{"formula": "P2O5-SiO2 glass with an atomic ratio Si:P of 8:1 (model composition Si32P4O74)", "case": "reaction P=O + HF → P(F)-OH of one molecule with one P=O bond, at one 1.45 Å bond picked as typical, with the attacked P bonded to O at 1.45, O at 1.55, O at 1.55 and O at 1.59 Å, and the double bond's O to 1 P, with the molecule beside it, before it reacts", "xc": "r²SCAN+rVV10", "remark": "the glass is a bond-switching model", "distance from the attacked P to the double bond's O [Å]": 1.45, "distance from the molecule-derived F to the attacked P site [Å]": 3.58, "interatomic distance between the reacting molecule's F and the migrating H [Å]": 0.97, "distance from the double bond's O to the transferred H [Å]": 4.45}